NaAgBr<sub>2</sub> [No. 59] / a symmetry test for piezoelectricity / magnitude of the longitudinal piezoelectric coefficient d<sub>33</sub> along c: 0.0 pC/N / largest squared coupling factor of the longitudinal thickness mode: 0.0 % / maximum longitudinal piezoelectric coefficient d<sub>33</sub>: 0.0 pC/N / maximum longitudinal piezoelectric constant e<sub>33</sub>: 0.00 C/m² / highest longitudinal piezoelectric g constant: 0 mV m/N / hydrostatic piezoelectric coefficient d<sub>h</sub>: 0.0 pC/N
Na<sub>3</sub>Sn<sub>2</sub>Bi [No. 123] / r2SCAN+rVV10, from the optical spectrum / plasma frequency of the Drude term: 7.45 eV
Tl<sub>4</sub>IBr<sub>3</sub> [No. 229] / r2SCAN+rVV10 / volume per atom: 32.3 A^3/atom
BaSr<sub>4</sub>CaO<sub>6</sub> [No. 47] / a calculation of effective masses (r2SCAN on HSE06's structure, without spin-orbit coupling) / average effective mass of holes with the r²SCAN functional: 0.91 m_e / DOS effective mass of electrons m<sub>de</sub>: 0.94 m_e / smallest principal value of the conduction-band effective mass tensor: 0.49 m_e / electron effective mass in the heaviest direction: 0.62 m_e / energy separation to the next conduction band at the CBM: 1.06 eV / hole density-of-states effective mass: 5.66 m_e